DFT results

Calculations on CuLuSeS (#11) (spin polarization neglected) with r2SCAN+D4 yield a formation energy of -1.4 eV/atom. Calculations on CdRuSrH6 (#216) with r²SCAN yield a formation energy of -0.3 eV/atom. With r²SCAN, we obtain for TlLaCdSe3 (Cmcm) a formation energy of -1.3 eV/atom. With r²SCAN, we obtain for Mg5In (R32) a formation energy of -0.1 eV/atom.